{"compound": "Li3NbO4", "space_group": "I4/mmm", "method": "DFT (r2SCAN)", "remark": "has imaginary modes; without LO-TO splitting", "top optical phonon [cm-1]": 697}
{"compound": "Sr2Zn(OH)6", "space_group": "P21/c", "method": "DFT (r2SCAN)", "remark": "without LO-TO splitting", "top optical phonon [cm-1]": 3670}
{"compound": "RbMgRhF6", "space_group": "Imma", "method": "DFT (r2SCAN)", "remark": "has imaginary modes; without LO-TO splitting", "top optical phonon [cm-1]": 589}
{"compound": "Ti3TaC4", "space_group": "Pm-3m", "method": "DFT (r2SCAN)", "remark": "without LO-TO splitting", "top optical phonon [cm-1]": 646}
{"compound": "Cs2TeI4Br2", "space_group": "I4/mmm", "method": "r²SCAN+rVV10", "remark": "has imaginary modes; without LO-TO splitting", "top optical phonon [cm-1]": 182}
{"compound": "LaRu2Ge2", "space_group": "I4/mmm", "method": "DFT (r2SCAN)", "remark": "without LO-TO splitting", "top optical phonon [cm-1]": 284}
{"compound": "NaSm3SiS7", "space_group": "P63", "method": "DFT (r2SCAN)", "remark": "without LO-TO splitting", "top optical phonon [cm-1]": 555}
{"compound": "Ba(OH)2·H2O", "space_group": "Pmc21", "method": "r²SCAN+rVV10", "remark": "without LO-TO splitting", "top optical phonon [cm-1]": 3761}
{"compound": "TiFeAl2", "space_group": "F-43m", "method": "DFT (r2SCAN)", "remark": "without LO-TO splitting", "top optical phonon [cm-1]": 394}
{"compound": "La2CuN2F2", "space_group": "I4/mmm", "method": "DFT (r2SCAN)", "remark": "without LO-TO splitting", "top optical phonon [cm-1]": 500}
{"compound": "Ba2SrCaSb2O", "space_group": "Immm", "method": "r²SCAN+rVV10", "remark": "without LO-TO splitting", "top optical phonon [cm-1]": 307}
{"compound": "YPt2Ge2", "space_group": "P4/nmm", "method": "DFT (r2SCAN)", "remark": "has imaginary modes; without LO-TO splitting", "top optical phonon [cm-1]": 258}